At the r²SCAN level, Li2GeSeS2 (Cmc21) shows a hole mass (along c) of 0.36 m_e, a hole mass (along b) of 2.7 m_e and a hole mass (along a) of 2.7 m_e.
At the r2SCAN+rVV10 level, Cs2NpCl4F2 (C2/m) shows a hole mass (along b) of 28 m_e.
According to r2SCAN+rVV10, AgTcH2F8 (P-1) has a hole mass (along c) of 1.8 m_e, a hole mass (at 13° from [110]) of 9.8 m_e and a hole mass (at 10° from [1−10]) of 20 m_e.
According to r2SCAN+U, MnFe(PO4)2 (Pmc2_1) has a hole mass (along a) of 0.63 m_e and a hole mass (along b) of 5.5 m_e.
According to r²SCAN, KGeNbO5 (C2/c) has a hole mass (at 14° from the normal to the bc plane) of 2.8 m_e, a hole mass (at 14° from c) of 3.6 m_e and a hole mass (along b) of 9.2 m_e.
At the r²SCAN level, Na2LiCuTe2 (Ibam) shows a hole mass (along c) of 0.65 m_e, a hole mass (along a) of 0.69 m_e and a hole mass (along b) of 2.0 m_e.
At the r²SCAN level, Mg3Si9B36C (R3m) shows a hole mass (in the ab plane) of 1.1 m_e and a hole mass (along c) of 0.75 m_e.
According to r2SCAN+rVV10, AgAu2PS4 (I222) has a hole mass (along b) of 0.27 m_e, a hole mass (along c) of 0.65 m_e and a hole mass (along a) of 1.1 m_e.